DFT results

- AlGaNP [No. 156], neutral gallium antisite on the nitrogen site (Ga_N), 36-atom supercell, elemental reference states: PBE (remark: doubtful: it includes the strain energy of another functional's geometry) E_f 3.29 eV
- Mo3WS8 [No. 25], neutral tungsten antisite on the molybdenum site (W_Mo) (site 1 of 3), 24-atom supercell, elemental reference states: r2SCAN+D3(BJ) E_f 0.20 eV
- Hf4CN3 [No. 65], neutral hafnium vacancy defect (Vac_Hf) (next to 2 C and 4 N), 32-atom supercell, elemental reference states: r2SCAN (remark: doubtful: it includes the strain energy of another functional's geometry) E_f 3.46 eV
- LaB6 [No. 221], neutral lanthanum self-interstitial (La_i), in the lanthanum-rich limit, using a cell of 28 atoms: rSCAN (remark: doubtful: it includes the strain energy of another functional's geometry) E_f 10.29 eV
- SiC [No. 156], neutral silicon self-interstitial (Si_i), in the silicon-rich limit, using a cell of 40 atoms: PBEsol E_f 9.01 eV
- PtRh [No. 166], neutral rhodium vacancy defect (Vac_Rh), in the rhodium-rich limit, using a cell of 32 atoms: SevenNet-l3i5 (machine-learned potential) E_f 0.68 eV
- PbSnTe2 [R-3m], neutral Sn-on-Te antisite, 28-atom cell, from the pure elements: LDA (remark: doubtful) E_f 1.09 eV
- Al4N3P [P3m1], neutral Al vacancy (site 4 of 4), 32-atom cell, from the pure elements: PBE (remark: doubtful: it includes the strain energy of another functional's geometry) E_f 3.60 eV
- Zn5HgSe6 [No. 6], neutral zinc vacancy defect (Vac_Zn) (site 1 of 5), 24-atom supercell, elemental reference states: r2SCAN E_f 3.50 eV
- Ge2Sc2Te5 [No. 164], neutral tellurium self-interstitial (Te_i), 36-atom supercell, elemental reference states: MACE-MPA-0 (machine-learned potential) (remark: doubtful: it includes the strain energy of another functional's geometry) E_f 0.88 eV
- GeSi8C3 [Cm], neutral C vacancy (site 2 of 3), 36-atom cell, from the pure elements: SCAN (remark: doubtful: it includes the strain energy of another functional's geometry) E_f 1.37 eV
- TaHf2C3 [No. 164], neutral hafnium vacancy defect (Vac_Hf), 24-atom supercell, elemental reference states: PBEsol E_f 8.19 eV
- Na3Bi [Fm-3m], neutral Bi vacancy, 32-atom cell, Bi-rich: MACE-MPA-0 (machine-learned potential) E_f 1.94 eV
- rock salt TaC [No. 225], neutral interstitial oxygen atom (O_i), in the tantalum-rich limit, using a cell of 32 atoms: LDA (remark: doubtful: it includes the strain energy of another functional's geometry) E_f 1.33 eV
- Mo2Se3Te [No. 156], neutral selenium vacancy defect (Vac_Se) (site 3 of 3), (0001) biaxial strain ε = -1.5%, 24-atom cell, relative to the pure elements: SevenNet-0+D3(BJ) (machine-learned potential) E_f 2.90 eV
- Zr4CN3 [C2/m], neutral Zr vacancy (next to 2 C and 4 N), 32-atom cell, from the pure elements: PBEsol E_f 6.17 eV
- Sn3Ge3Si4 [No. 8], neutral tin vacancy defect (Vac_Sn) (next to 3 Ge and 1 Si), 30-atom supercell, elemental reference states: PBEsol (remark: doubtful) E_f 1.86 eV
- CdZnSiO4 [I212121], neutral Si interstitial, 28-atom cell, from the pure elements: PET-OMat-S (machine-learned potential) E_f 2.80 eV
- GaAl2BN4 [Pm], neutral N vacancy (next to 4 Al), 32-atom cell, from the pure elements: PET-OMat-S (machine-learned potential) (remark: doubtful: it includes the strain energy of another functional's geometry) E_f 4.14 eV
- KNbO3 [Amm2], neutral H interstitial, 30-atom cell, from the pure elements: r2SCAN+rVV10 (remark: doubtful: it includes the strain energy of another functional's geometry) E_f 0.41 eV
- TaNaN2 [No. 166], neutral sodium vacancy defect (Vac_Na), 28-atom supercell, elemental reference states: r2SCAN (remark: doubtful) E_f 2.99 eV
- TaNbSSe3 [P3m1], neutral Nb vacancy, 24-atom cell, from the pure elements: PET-OMat-S (machine-learned potential) (remark: doubtful: it includes the strain energy of another functional's geometry) E_f 4.80 eV
- HfZrGe2O8 [I-4], neutral Zr-on-Ge antisite (site 2 of 2), 24-atom cell, from the pure elements: SevenNet-0 (machine-learned potential) E_f -4.26 eV
- LiMnAs [P4/nmm], neutral Mn-on-As antisite, 24-atom cell, from the pure elements: PBEsol E_f 4.74 eV
- Si2GeN4 [No. 11], neutral germanium vacancy defect (Vac_Ge), 28-atom supercell, elemental reference states: PBEsol (remark: doubtful: it includes the strain energy of another functional's geometry) E_f 9.12 eV
- paraelectric SbSI, neutral sulfur vacancy defect (Vac_S), 24-atom supercell, elemental reference states: rev-vdW-DF2 E_f 1.58 eV
- Al2GaInO6 [No. 146], neutral gallium antisite on the aluminum site (Ga_Al) (site 2 of 2), 40-atom supercell, elemental reference states: MACE-MPA-0 (machine-learned potential) E_f 2.96 eV
- BiSb3SeTe5 [No. 8], neutral tellurium self-interstitial (Te_i), 30-atom supercell, elemental reference states: r2SCAN+rVV10 (remark: doubtful: it includes the strain energy of another functional's geometry) E_f 2.35 eV
- NbScB2 [No. 31], neutral scandium vacancy defect (Vac_Sc), 32-atom supercell, elemental reference states: PBE E_f 3.82 eV
- MoSSe [P3m1], neutral Se vacancy (site 2 of 4), 36-atom cell, from the pure elements: MACE-MPA-0+D3(BJ) (machine-learned potential) E_f 2.64 eV
- TiTaAl6 [Cmmm], neutral Al vacancy (site 1 of 3), 32-atom cell, from the pure elements: PET-OMAD-S (machine-learned potential) E_f 2.00 eV
- GaInBAs3 [No. 156], neutral gallium antisite on the indium site (Ga_In), 24-atom supercell, elemental reference states: PET-MAD-S 1.6 (machine-learned potential) E_f -0.57 eV